Compound & Space group & System & Theory & Highest power factor over relaxation time (300 K) [×10¹⁰ W/(m K² s)] & Highest power factor over relaxation time (600 K) [×10¹⁰ W/(m K² s)] & Highest power factor over relaxation time (900 K) [×10¹⁰ W/(m K² s)] \\
\hline
monoclinic zirconium pentatelluride (ZrTe$_5$) & Cm, No. 8 & negative charge carriers (e⁻) & HSE06 + spin-orbit coupling & 12 & 35 & 58 \\